Simulation summary

aqueous [TiO(H3SiO4)(OH)2]⁻ (tetrahedral, singlet, ligand bound by 1 O, protonated at O ×3; ligand, in any protonation state: silicate) was studied in ωB97M-V/SMD//B3LYP-D4 with no outer waters, where its q<sub>IAO</sub>(Ti) equals 1.42 e, its H<sub>3</sub>SiO<sub>4</sub> ligand charge (IAO) equals -0.62 e, its mean partial charge per coordinated hydroxide in the intrinsic atomic orbital basis equals -0.49 e, its O(oxo) IAO charge equals -0.83 e and its maximum hydrogen IAO charge equals 0.420 e.